Calculated properties

We ran LDA on r²SCAN+rVV10 geometries on a free-standing (110) slab of polar orthorhombic (Pca21) ZrO2 with 8 cation layers (polar axis c, with 3 × (O replaced by 2 F) on each face per 37 Å² cell) (remark: not checked against measurements; it may have no barrier to the lower form; only metastable) and found that its E_surf (mean of both faces, relative to the crystal and free HF and H2O at 0 K) is -0.90 J/m2, its E_rel w.r.t. bulk monoclinic P21/c, HF(g) and H2O(g) at 0 K is -221.5 meV per cation, its reaction energy relative to the bare film per O replaced by 2 F, consuming HF and releasing H2O (negative if favorable) is -2.030 eV and its size of the vacuum-level shift from one face to the other is 0.12 eV.
We ran r²SCAN+rVV10 on the removal of one surface atom as SiBr(g) on initially bare Si0.5Ge0.5(100), with buckled dimers (p(2×2)), after adsorbing 4.9 Br per nm² (1.23 nm² cell) (remark: not checked against measurements; an upper bound; one random arrangement of the alloy) and found that its lowest removal energy found among the sites, with any ligands supplied by the surface is 4.95 eV.